First-principles data

CdNiF5 (C2/c) | r²SCAN+U | atomic volume 13 Å³/atom
scheelite-type SrMoO4 (I41/a) | r²SCAN | density 4.69 g/cm^3 | energy of cohesion 5.90 eV per atom [measured: density = 4.662 g/cm³ (298 K)]
La2TeI2 (R-3m) | r²SCAN+rVV10 | density 5.71 g/cm^3 | energy relative to the most stable decomposition products 32 meV per atom | energy of cohesion 4.48 eV per atom | N(EF) 0.24 per eV per atom
Ca7Sb3ON (Cmmm) | r²SCAN+rVV10 | calculated minimum direct energy gap 1.04 eV
FrAtBr (Cmmm) | r²SCAN | density 5.38 g/cm^3 | energy relative to the most stable decomposition products 23 meV per atom
monoclinic EuNbO4 | HSE | atomic volume 13 Å³/atom
NiRhF6 (R-3) | r²SCAN+U | Li insertion capacity 95 mAh/g | average Li intercalation voltage 4.80 V
MnVO4 (I4_1md) | r²SCAN | magnetic moment 0.7 μ_B/atom